{"formula": "titanium (Ti)", "sg": "P63/mmc", "case": "H at a vacancy trap site, hydrogen with 5 Ti in its first coordination shell", "xc": "r2SCAN", "lowest of the three local vibrational mode energies of H (host atoms fixed) [meV]": 123, "intermediate ħω of the three localized H modes in a rigid host lattice [meV]": 125, "vibrational quantum hν of H in a rigid host (stiffest of three modes) [meV]": 133}